AlB2-type scandium diboride(0001)
functional: r2SCAN
surface formation energy: 3.44 J/m2

Nb₄SiC₂(023) [No. 63]
functional: r2SCAN
surface formation energy: 2.42 J/m2

Zn₂Sn₂SbAs₃(210) [No. 5]
functional: r²SCAN+rVV10
surface formation energy: 0.77 J/m2

Ba₂InSbSe₅(112) [No. 36]
functional: r2SCAN
surface formation energy: 0.45 J/m2

HoAu3Al7 [R-3c], (11-23) surface
functional: r²SCAN+rVV10
surface formation energy: 1.53 J/m2

Li₃TiIn₄(110) [No. 123]
functional: r2SCAN
surface formation energy: 0.77 J/m2

VNi₂P₃(110) [No. 26], treated as non-magnetic
functional: r2SCAN
surface formation energy: 1.13 J/m2

CsInS₂(110) [No. 15]
functional: r2SCAN
surface formation energy: 0.35 J/m2